Q: What does r2SCAN+rVV10 give for a surface Al atom (bonded to 2 F and 3 O; 1.6 Å below the adsorbate-free surface's top heavy atom; one of 2 alike) beside reacted BCl3 (split into BCl2 (on O) and Cl (on Al)) on amorphous Al2O3 with 7.2 F per nm² (coverage 0.90 per nm²) (remark: one small patch, and a learned potential made the glass; the surface is metastable, as it has a lower form; other products may be lower)?
A: The length of the shortest aluminum–fluorine bond is 1.82 Å, the longest Al-F bond distance is 1.90 Å, the length of the shortest aluminum–oxygen bond is 1.83 Å and the longest Al-O bond distance is 1.86 Å.